DFT results

Crystal; Space group; Case; Theory; Computed band gap [eV]
Sn4PtS3Se7; Cm; -; HISS; 1.74
Y6AsS5; C2/m; -; r2SCAN+SOC; 0.00
Cu2CdSiSe3Te(010) surface; Cm; 12.3 Å film; HSEsol; 1.97
Co2Ni; -; (001)-oriented film, about 10 Å thick ({100} on the underlying cubic axes), with Fe for the outermost Co; DFT-HSE06; 0.00
RbTlIn2I4; P2/m; -; DFT-r2SCAN; 2.27
V5Mo7; C2/m; (100) surface, 19.4 Å film; DFT-HSE06; 0.00
LiAgMoO4(100) surface; I-4; 12.6 Å film; DFT-PBEsol; 2.69
Mg3PtAu2(110) surface; P4/mmm; 4.5 Å film; DFT-HSE06; 0.00